polar o-HfO₂ (110) (bulk Pmn2_1, free-standing slab, 5 cation layers), 2 O removed from each face of the 47 Å² slab cell with 2 F added for each one, indexed using cell edges of 3.4, 5.1 and 3.8 Å by r2SCAN on r2SCAN+rVV10 geometries (remark: not checked against measurements) => γ_surf (mean of both faces, relative to the crystal and free HF and H2O at 0 K) -0.23 J m⁻², formation energy relative to bulk monoclinic P21/c and gas-phase HF and H₂O at 0 K 58.9 meV per cation, energy of the uncleaved crystal above the bulk monoclinic phase (space group P21/c) 125.0 meV per cation, ΔE per O → 2 F exchange vs. the bare slab (HF in, H₂O out, negative if favorable) -2.388 eV, abs(E_vac(top face) − E_vac(bottom face)) 0.00 eV
a free-standing (-101) film of 8 cation layers cut from monoclinic (P21/c) ZrO2, with 3 × (O replaced by NH) on each face per 35 Å² cell by r2SCAN+rVV10 (remark: not checked against measurements) => γ_surf (mean of both faces, relative to the crystal and free NH3 and H2O at 0 K) 3.02 J m⁻², formation energy relative to bulk monoclinic P21/c and gas-phase NH₃ and H₂O at 0 K 834.1 meV per cation, ΔE per O → NH substitution vs. the bare slab (NH₃ in, H₂O out, negative if favorable) 1.007 eV
a free-standing (111) film of 6 cation layers cut from monoclinic (P21/c) Hf0.5Zr0.5O2, Hf and Zr in alternate planes, bare by one-shot HSE06 on r2SCAN+rVV10 orbitals and geometries (remark: not checked against measurements) => γ_surf (mean of both faces) 1.29 J m⁻², E − E(bulk monoclinic P21/c) 330.0 meV per cation